Simulation summary

crystal	symmetry	case	theory	remark	result
Ge1 Hf48 Mg15 N16	No. 42	-	r2SCAN meta-GGA	-	E<sub>f</sub> -0.76 eV/atom
La2 Mg1 O6 Pd1	No. 14	-	r2SCAN+rVV10	-	E<sub>f</sub> -2.77 eV/atom
Hf1 Tc1 Ti2	No. 71	-	r2SCAN meta-GGA	-	density ρ 8.88 g/cm^3; energy relative to competing phases -12 meV atom⁻¹; cohesive energy E<sub>c</sub> 5.83 eV/atom; DOS at E<sub>F</sub> 0.91 per eV per atom
beta-MgPd<sub>3</sub>	-	-	r2SCAN meta-GGA	-	E<sub>f</sub> -0.47 eV/atom
Cu1 Ge1 Hf1(010) slab	No. 62	-	RPA, on RPBE's structures	-	E<sub>ads</sub>^RPA(CO) -1.65 eV
Ce2NiGa10	I4/mmm	-	r2SCAN meta-GGA	-	V/N 18.6 Å³/atom
In7 Na1 Se16 Te4	No. 82	-	r2SCAN+rVV10	the magnetic order is undecided	largest site-resolved magnetic moment 0.12 Bohr magnetons; magnetisation μ<sub>0M</sub> 0.03 T; abs((N_↑ − N_↓)/(N_↑ + N_↓)) at E<sub>F</sub> 89 %
Al2Si2O7	C2/m	(111) surface	r2SCAN meta-GGA	perhaps lowered by a distortion	surface energy γ 0.70 J/m2
Fe2 Rh1(010) slab	No. 63	-	r2SCAN meta-GGA	-	workfunction 4.74 eV
Nd3 Te2 Tl1	No. 12	-	HSE06 hybrid DFT	4f levels left out	calculated band gap 0.00 eV
Eu2 Y1	No. 194	-	r2SCAN+rVV10	-	density ρ 5.84 g/cm^3; energy relative to competing phases 26 meV atom⁻¹; cohesive energy E<sub>c</sub> 3.02 eV/atom; DOS at E<sub>F</sub> 1.01 per eV per atom
Cd1 Ge1 Te4 Tl2	No. 121	neutral V<sub>Te</sub>, Te-rich growth conditions	r2SCAN+rVV10	-	E<sub>f</sub> 1.38 eV
B1 Hf3 Se3	No. 11	-	r2SCAN meta-GGA	-	E<sub>f</sub> -1.34 eV/atom
Ag1 Li1 Zn6	No. 25	-	r2SCAN meta-GGA	-	elastic shear modulus 43 GPa; Young's modulus 110 GPa
Mn3 O8 Te1	No. 1	-	r2SCAN+U	-	density ρ 5.63 g/cm^3; energy relative to competing phases 29 meV atom⁻¹
Ca3InN3	P63/m	-	a learned potential, on slabs that it relaxed and DFT didn't	-	area-weighted surface energy of the Wulff shape (MLIP-relaxed slabs, no DFT relaxation) 0.99 J/m2; surface area share of the dominant form in the equilibrium morphology (slabs relaxed by ML potential, not DFT) 40 %; Wulff shape flatness (MLIP-relaxed slabs, no DFT relaxation) 1.41; equilibrium crystal shape (ECS) elongation from MLFF-relaxed slabs without DFT relaxation 1; equilibrium morphology sphericity (slabs optimised by ML potential, not by DFT) 0.879